Calculated properties

clean InSb(110), neutral C atom on Sb's site, 1.80 nm² cell / r2SCAN+rVV10 (remark: this method missed its lab check) / segregation energy from the 6th layer to the outermost layer, negative when segregation is favoured: 0.22 eV / segregation energy from the 6th to the 2nd atomic layer, negative if favorable: -0.14 eV / segregation energy from the sixth atomic layer to the third atomic layer, negative if favourable: 0.11 eV / E_seg, 6th → 4th layer (negative if favorable): -0.04 eV
CO loss from cyclo[C(CHCO)CHCHCHCH]* on Rh(100) to give cyclo[C(CH)CHCHCHCH]* and CO* / rev-vdW-DF2 / stretched C–C distance of the dissociating bond in the transition state: 1.90 angstrom / ν_imag of the transition state (magnitude, slab frozen): 401 cm-1 / Q_ads^TS (Bader, net): -0.54 e / ΔZPE‡ (forward): -0.04 eV
orthorhombic Hf0.5Zr0.5O2(100) on amorphous SiO2, Si atom (bonded to 4 O at 1.58 to 1.69 Å; 3.2 Å from the defect's centre; 1.0 Å into the amorphous SiO2 from the interface) at an O vacancy with added Cl (charge +3; 0.5 Å into the amorphous SiO2 from the interface) in a stack / r2SCAN ΔSCF on HSE06 geometries (remark: atoms' shifts narrowly missed their lab check; one small model of the interface; the alloy is an ordered stand-in; the frozen core made Si's shifts 12% too large in test molecules) / Si 2p binding energy shift with respect to the same atom without the defect: 1.17 eV
BH₃* → BH₂* + H* on Ru(0001) already carrying 23.6 × 10¹⁴ B adatoms/cm², 1.02 nm² cell / rev-vdW-DF2 (remark: the layer has a lower arrangement that the search missed; the saddle has no imaginary mode on a rigid slab; counts from the reactant's rearranged layer; the top may be too high, as its layer is in a higher form than the reactant's; the search may have missed a lower arrangement of the layer) / length of the breaking B-H bond in the transition state: 1.45 angstrom / Q_ads^TS (Bader, net): -0.21 e / ΔZPE‡ (forward): -0.02 eV
MgZnO2 (Pmc21) with Ga on 3.12% of the Mg sites (6.6×10²⁰ cm⁻³), ordered alloy, periodic array of neutral dopants, at the undoped r2SCAN lattice, no spin-orbit coupling / LAK on r2SCAN geometries (remark: the same calculation in HSE06 missed its lab check) / Fermi energy measured from the top of the valence band: 3.506 eV / upward shift of the absorption onset energy: 0.657 eV / conduction-electron optical mass m_opt: 0.443 mₑ / ω_p (unscreened): 1.44 eV
atomic F on the Ni/Si-terminated NiSi(010) surface, axes b < a < c, the most weakly bound atom of an adsorbed layer of 5.2 F atoms/nm² (3 per cell), with the others left on the surface, most stable site / rev-vdW-DF2 / maximum host displacement Δr_max due to all F atoms in the cell: 0.16 angstrom / lattice distortion energy of the host per cell, induced by all F atoms together: 0.24 eV
clean wurtzite ZnO(101̄0) slab, ordered monolayer of the thiol C11H22S (R-SH → RS* + H*, R = undec-10-enyl, H* on a surface anion) / rev-vdW-DF2 (remark: this kind of calculation missed its lab check) / grafting density giving the lowest per-molecule energy (of 2.98, 3.98 and 4.47): 2.98 molecules/nm²
surface of amorphous InGaZnO₄, initially clean, with HBr adsorbed at an areal density of 12.0 nm⁻², 1.16 nm² cell / r2SCAN+rVV10 (remark: a rebuilt layer, which a real surface needn't reach; one patch of a glass that a learned potential made) / mean net atomic charge (Bader) before modification, surface In that gains 1 added Br neighbors: 1.92 e / Q_Bader (mean, after modification) of surface In bonded to 1 added Br: 1.80 e / mean In–O back-bond length before modification, for back bonds that stay intact, surface In bonded to 1 of the added Br: 2.097 angstrom / final mean length of surviving In–O back bonds at surface In coordinated by 1 added Br: 2.083 angstrom
amorphous oxide of In and Ga in the atomic ratio 1:2, 13 O atoms (those within 4 Å of the defect) at an O vacancy (charge +2; the missing O was bonded to 3 Ga; nearest metals Ga at 2.2 Å, Ga at 2.6 Å, Ga at 2.6 Å, Ga at 3.1 Å and Ga at 3.2 Å) / DFT (r2SCAN) (remark: not checked against measurements; a learned potential made the glass; includes a lasting rearrangement of the glass; without the cell's charged background, about 0.2 eV higher per unit of positive charge) / mean initial-state chemical shift in O 1s binding energy with respect to the same sites in the defect-free host: 0.08 eV
monoclinic zirconium oxide (space group P2₁/c), F-F pair (F_O–Fᵢ), charge -1, spin 1/2, on the O site with 3 Zr at a mean 2.09 Å, about C1 symmetry, nucleus: Zr with 6 O at 2.03 to 2.30 Å and 1 F at 2.34 Å, 3.42 Å from the atom with the most spin / r2SCAN on HSE06 geometries (remark: hardly checked against measurements for such a metal; the orbital term is left out, and may be large; the isotropic part lacks core polarization; in a test radical the isotropic part was over 25% off the all-electron value) / ⁹¹Zr dipolar hyperfine term T (A∥ = a_iso + 2T): -1.09 MHz
GaN (gallium(III) nitride), O-F pair (O_N–Fᵢ), charge 0, Cs symmetry / PBEsol at r2SCAN's lattice / length of the shortest O–Ga bond at the defect center in a supercell of 72 lattice sites with single-k-point sampling: 1.870 angstrom / length of the shortest F–Ga bond at the defect center in a supercell of 72 lattice sites with single-k-point sampling: 1.920 angstrom
hydroxylated α-Al₂O₃(0001) with bridging OH at 15.3 per nm², recoil ejection of Al from the surface, kick along the outward normal to the Al atom, which has 6 Al-O bonds to the surface and lies 1.76 Å below the highest atom, 1.37 nm² cell at 0 K / r2SCAN molecular dynamics (remark: not checked against measurements) / estimated outward kinetic energy of the ejected Al(OH)₃ after a recoil of 8.557 eV: 0.52 eV / estimated outward kinetic energy of the ejected Al(OH)₃ after a recoil of 11.47 eV: 1.73 eV / estimated outward kinetic energy of the ejected Al(OH)₃ after a recoil of 19.12 eV: 4.58 eV / estimated outward kinetic energy of the ejected Al(OH)₃ after a recoil of 24.63 eV: 6.52 eV
GaAs (gallium(III) arsenide), Mg-Sn pair (Mg_Ga–Sn_Ga), charge 0, atom: As with 2 Ga at 2.43 Å, 1 Mg at 2.55 Å and 1 Sn at 2.57 Å, 2.6 Å from the defect / HSE06 ΔSCF on r2SCAN geometries (remark: such values missed their lab check; one k-point can split like atoms by about 0.3 eV) / As 3d BE shift vs. pristine crystal: -0.13 eV
4H-SiC (space group P63mc), Cl on C's site, 4H polytype, hexagonal (h) C site, charge -1, no free-carrier scattering, 1e20 defects/cm³, averaged over directions / PBEsol (partly with r2SCAN force constants) + T-matrix and Boltzmann transport (remark: the same calculation in r2SCAN missed its lab check on dopants that give free carriers; from a small supercell, whose images affect the defect strongly) / lattice thermal conductivity at room temperature with defect scattering from the mass difference only: 318 W m-1 K-1
bare Ti(0001) surface, surface Ti atom (bonded to H and 9 Ti; level with the adsorbate-free surface's top heavy atom; one of 2 alike) beside reacted MeOH (split into CH3O (on Ti) and H (on Ti)), coverage 0.84 per nm² / PBEsol ΔSCF on r2SCAN+rVV10 geometries (remark: its lab check passed, but had no case like this; other products may be lower) / Ti 2p3/2 core-level binding energy relative to E_F (calibrated against one experimental peak): 453.69 eV / ΔE_B(Ti 2p3/2) relative to the substrate line: -0.05 eV
aqueous cleavage of the Si-Si bond of SiH(OSiH3)2-SiH3 (a cluster model of silicon's native oxide) by water (helped by H3PO4), 3 further explicit waters, etchant at 1 mol/L, associative path / ωB97M-V/C-PCM//B3LYP-D4 (remark: this method missed its lab check; the change with temperature is unreliable) / log10 of the Eyring rate constant per bond (s⁻¹) at 80 °C and 1 M etchant: -6.4 / log10 of the Eyring rate constant per bond (s⁻¹) at 160 °C and 1 M etchant: -4.8